DFT results

We ran r²SCAN on Al-site Si at an a+c mixed threading dislocation (TMD) in AlN (P63mc) (b = 1/3⟨11-23⟩, line direction [0001], slip plane (1-100), lowest-energy core found, one defect every 10.0 Å along the line) (remark: not checked against measurements) and found that its ε(+1/-1) − E_VBM,bulk at the core is 2.96 eV.

We ran CCSD(T)//ωB97X-D3(BJ) on gaseous Zr(NEtMe) (name: (ethylmethylamido)zirconium) (remark: not checked against measurements; a ground state's spin is unsure) and found that its vertical ionization potential is 5.89 eV, its adiabatic ionization energy (rearranged cation) is 5.78 eV, its EA (vertical) is 0.28 eV and its adiabatic electron affinity EA_ad is 0.42 eV.

When the band of the antisymmetric deformation of CH3 bonded to Si (2 modes per cell) at the reacting site after the step SiH3CH3(g) → SiH2CH3* + H* (at neighbouring atoms of two dimers in one row (bare Ge and bare Ge)) on adsorbate-free Si(001)-(2x1) (supercell cross-section 2.4 nm²) is calculated with GGA-PBEsol (remark: the product may have lower forms), the intensity-weighted band centre (harmonic) is 1371 1/cm.

When an interstitial N2 molecule in amorphous Ga2O3 (at a site beside a void where it rests at charge 0 as an N2 molecule, with N bonded to no metal, and N bonded to no metal, Fermi level at the conduction band minimum, against N2 gas) is calculated with HSE06 (relaxed in HSE06) (remark: a learned potential made the glass; not checked against measurements; without dispersion; one site in one model), the E^f (q = 0) is 0.72 eV.

When C on O's site next to interstitial H in monoclinic HfO2 (P21/c) (in its lowest form at each charge) is calculated with DD-r2SCAN (remark: not checked against measurements), the min eig(P_ij), elastic dipole tensor, q = +3, E_F − E_VBM = 0 (positive for expansion) is -2.1 eV, the intermediate principal value of the elastic dipole tensor (positive = expansive) for charge state +3, Fermi level at the VBM is 8.2 eV and the largest principal value of the elastic dipole tensor in charge state +3 with the Fermi level at the VBM (positive for lattice expansion) is 14.6 eV.

When the reaction La-O + HF → La-F + H-O of one molecule with one La-O bond in La2Si2O7 in non-crystalline form (at one representative 2.45 Å La–O bond, attacked La coordinated by 7 O, leaving O by 1 Si and 2 La at 97° and 145° to that bond) is calculated with r2SCAN+rVV10 (remark: this method missed its lab check on reaction energies; a learned potential made the glass; other bonds change too; the search is unsure in glasses with a metal; the molecule falls apart with no barrier), the reaction free energy ΔG (T = 25 °C, p = 1 bar for each gas) is -0.31 eV, the reaction free energy ΔG (T = 400 °C, p = 1 bar for each gas) is 0.27 eV and the reaction free energy ΔG (T = 900 °C, p = 1 bar for each gas) is 1.03 eV.

We ran optB88-vdW//rev-vdW-DF2 on cleavage of hydrogen from surface-bound CH3C(CH2)N, with CH2C(CH2)N and H both staying adsorbed, on TaSi2(10-12) terminated by silicon (remark: the same calculation in rev-vdW-DF2 missed its lab check; the surface itself rearranges) and found that its forward barrier E_a,fwd, referenced to the adsorbed reactant is 1.31 eV.

We ran scalar-relativistic r2SCAN on the chromium–tantalum neutral-atom pair in isolation (in the lowest electronic state located) and found that its energy of the highest occupied orbital at an internuclear distance of 0.7 Å is -2.34 eV, its energy of the highest occupied orbital at an internuclear distance of 0.8 Å is -2.83 eV, its energy of the highest occupied orbital at an internuclear distance of 0.9 Å is -2.98 eV, its energy of the highest occupied orbital at an internuclear distance of 1 Å is -3.01 eV, its energy of the highest occupied orbital at an internuclear distance of 1.1 Å is -3.06 eV and its energy of the highest occupied orbital at an internuclear distance of 1.2 Å is -3.16 eV.

When a single Ir adatom at an A step (with a square microfacet) of Ru(0001) is calculated with transition-state theory on r2SCAN+rVV10 with PBEsol's prefactor (remark: this method missed its lab check on barriers; the slab's magnetism may be an artefact), the jump rate per path over the step edge to the lower terrace at 25 °C is 7.7e-05 s⁻¹, the jump rate per path over the step edge to the lower terrace at 100 °C is 0.16 s⁻¹, the jump rate per path over the step edge to the lower terrace at 250 °C is 980 s⁻¹ and the jump rate per path over the step edge to the lower terrace at 400 °C is 120000 s⁻¹.

We ran transition-state theory on rev-vdW-DF2//r2SCAN+rVV10 (no better than guessing on published processes) on the initial uptake of tricarbonyl(trimethylenemethane)ruthenium after the inhibitor 1,2,4-triazole (100 Pa; a layer with a one-molecule gap in each cell wherever it stays) on bare Ru(0001) surface versus a methylated amorphous SiO2 surface used to model SiOCH, with 2.8 Si-CH3 and 1.4 OH per nm² (gas-phase precursor at a pressure of 10 Pa) (remark: this method missed its lab check on sticking probabilities; first steps on ideal surfaces, not a film's selectivity; one patch of a glass that a learned potential made; the limits are for a further step that takes 1 s or no time; the slab may have a lower form; this approach missed its lab check on selectivity; uptake on Ru(0001) is rough; uptake on SiOCH may be too low) and found that its lower bound on log10 of the ratio of uptake rates, Ru(0001) to SiOCH, at 250 °C is 9.7, its lower bound on log10 of the ratio of uptake rates, Ru(0001) to SiOCH, at 350 °C is 8.5, its log10(uptake rate on Ru(0001) / uptake rate on SiOCH) at 250 °C, upper limit is 12.1 and its log10(uptake rate on Ru(0001) / uptake rate on SiOCH) at 350 °C, upper limit is 12.7.

When polar o-Hf0.5Zr0.5O2 with 6.25% of the cations replaced by La and 1.56% of the O sites left vacant as compensation ((111) film with ε_xx = ε_yy = -2% in the film plane, one quasirandom Hf15Zr15La2O63 supercell, monodomain, index 1 for the long axis, index 3 for the polarization direction relative to fluorite) is calculated with r2SCAN+rVV10 (remark: not checked against measurements), the clamped-film piezoelectric coefficient d33,f along the film normal is -15.50 pm/V.

When Mo(CO)6 adsorbed on a full inhibitor layer of butanoic acid (bound by nPrCOOH + NH2* → C4H7O2* + NH3; 4.3 per nm²), less one molecule per cell, on non-crystalline Si3N4 with 4.3 surface NH2 and 4.3 surface NH per square nanometer (simulation cell cross-section 1.16 nm²) is calculated with ωB97M-V//r2SCAN+rVV10 (remark: not checked against measurements; one patch of a glass that a learned potential made; the slab has a lower form), the molecular E_ads, negative for exothermic adsorption is -0.69 eV.

When an In atom (bonded to 6 O; 3.81 Å from the defect) at an O vacancy holding two H (charge +2; as one H on metal and a hydroxyl; the missing O was bonded to 2 Ga and 1 Zn; nearest metals Ga at 1.8 Å, Zn at 1.9 Å, Ga at 2.4 Å, In at 2.8 Å and Zn at 3.6 Å) in a-InGaZnO4 model prepared by cooling at 270 K/ps is calculated with r²SCAN (remark: not checked against measurements; a learned potential made the glass; includes a lasting rearrangement of the glass; without the cell's charged background, about 0.2 eV higher per unit of positive charge; with the core hole its sign may differ), the ΔE_B(In 1s, initial state) with respect to the pristine-film In average is 0.02 eV and the initial-state ΔBE(In 1s) vs. the same atom without the defect is 0.06 eV.

When the gas-phase dissociative ionization e⁻ + Ir(SiH3)(CO)4 → Ir(SiH3)(CO)3⁺ + CO + 2 e⁻ is calculated with PBE0-D3(BJ)//ωB97X-D3(BJ) (remark: not checked against measurements), the thermochemical threshold at 0 K is 9.65 eV.

We ran PBE0-D3(BJ)//ωB97X-D3(BJ) on the gas-phase dissociative electron attachment e⁻ + Zn(SiMe3)2 → Zn(SiMe3)⁻ + SiMe3 (remark: not checked against measurements) and found that its thermochemical threshold at 0 K is 1.81 eV.

When substitutional Ru on the Zr site in amorphous Ni50Zr50 (unweighted average over sites) is calculated with RPBE on r2SCAN geometries (remark: not checked against measurements; a learned potential made the glass; only 1 site gave a value; sites were chosen for an easy hop of the host's atom), the solute–vacancy binding energy for an adjacent Zr vacancy (positive = attraction) is -0.15 eV and the migration barrier into a neighboring Zr vacancy is 0.92 eV.

We ran B2GP-PLYP-D3(BJ)//ωB97X-D3(BJ) on H-atom loss on electron ionization of gaseous InH2(OH) (products: InH(OH)⁺ + H + 2 e⁻) (remark: not checked against measurements) and found that its thermochemical threshold at 0 K is 9.94 eV.

We ran r2SCAN+rVV10 on a vacuum-separated ZrO2 (100) slab containing 12 cation planes and constructed from the non-centrosymmetric orthorhombic structure (space group Pca2_1) (bulk polarization along c, pristine surfaces) (remark: not checked against measurements; the k-mesh can miss a band edge) and found that its ionisation potential averaged over the two faces is 7.58 eV, its χ (mean of both faces) is 3.57 eV and its theoretical VBM–CBM gap (counting any surface states) is 4.01 eV.

When an O atom (neighbours Ga at 1.87 Å (which has 4 O), Zn at 1.95 Å (4 O), Zn at 2.06 Å (4 O), Zn at 2.31 Å (4 O); 2.41 Å from the defect) at interstitial H (charge 0; as H on metal; nearest metals Zn at 1.7 Å, In at 2.2 Å, Zn at 2.4 Å, Zn at 2.6 Å and Zn at 3.2 Å) in amorphous In-Ga-Zn oxide (In:Ga:Zn = 1:1:2) is calculated with r²SCAN (remark: a learned potential made the glass; the structure isn't a minimum in HSE06; this form is never the stable one in HSE06), the isotropic ¹⁷O hyperfine constant a_iso is -45.8 MHz, the ¹⁷O HFC tensor principal value of least magnitude is -24.8 MHz, the ¹⁷O HFC tensor principal value of intermediate magnitude is -25.0 MHz and the ¹⁷O hyperfine tensor eigenvalue of greatest magnitude is -87.7 MHz.

We ran r2SCAN ΔSCF on r2SCAN+rVV10 geometries on a surface O atom (bonded to Si, and to Hf of the adsorbate; 0.3 Å below the adsorbate-free surface's top heavy atom) beside the adsorbed product of the step O-Hf(C5H5)2Cl* + H2O → O-Hf(C5H5)2(OH)* + HCl (earlier: HfCp2Cl2 binds at O-H and loses Cl as HCl) on (101) surface of α-cristobalite SiO2 with a single-silanol density of 4.9 nm⁻² (adsorbed at a surface density of 0.61 × 10¹⁴ per cm²) (remark: its lab check passed, but had no case like this; the product may have lower forms) and found that its oxygen 1s ionisation energy referred to the adsorbate-free surface's vacuum level after calibration against a single measured line is 536.44 eV, its O 1s binding energy shift relative to the substrate peak is -1.53 eV, its initial-state contribution to the O 1s core-level shift relative to the substrate peak is -0.80 eV and its core-hole screening contribution to the O 1s BE shift relative to the substrate signal is -0.73 eV.

We ran ωB97M-V/C-PCM//B3LYP-D4 on the aqueous cleavage of the Ge-Ge bond of GeH3-GeH3 (a cluster model of germanium) by F⁻ (3 further explicit waters, etchant at 1 mol/L, direct path with no adduct) (remark: this method missed its lab check; the change with temperature is unreliable; ωB97M-V's barriers for Ge and SiGe are far above those from measured etch rates) and found that its log10(k_Eyring/s⁻¹) per bond at 80 °C with 1 mol/L etchant is -9.6.

When the gas-phase reaction SiF3(NHtBu) → SiF3(NH2) + Me2C=CH2 is calculated with transition-state theory on PBE0-D3(BJ) (remark: not checked against measurements), the log10 k_uni (s⁻¹) in the high-pressure limit at 200 °C is -16.3, the log10 k_uni (s⁻¹) in the high-pressure limit at 300 °C is -11.0 and the log10 k_uni (s⁻¹) in the high-pressure limit at 400 °C is -7.3.

When an O atom (bonded to 4 In; 3.91 Å from the defect) at an O vacancy holding one H (charge -1; as H on metal; the missing O was bonded to 3 In and 1 Zn; nearest metals In at 1.7 Å, In at 2.3 Å, In at 2.5 Å, In at 2.5 Å and Zn at 3.5 Å) in a-InZnO (In:Zn = 1:1) is calculated with r²SCAN (remark: such values missed their lab check; a learned potential made the glass; it may ionize in a larger cell; metals trap two of the electrons, and in HSE06 such forms are almost never as stable as charge +1), the C_Q (e²qQ/h) of ¹⁷O is -2.31 MHz and the EFG asymmetry parameter η is 0.55.

When O_i in a supercell of m-HfO2(010) between Pt(111) electrode slabs (at interface 1, 1.9 Å away from the last atomic plane of the electrode, 9.4×10¹³ cm⁻²) is calculated with LAK (remark: one site in one model; run without spin; not checked against measurements), the E_f at the electrode's E_F (O2 molecule reference) is -2.29 eV.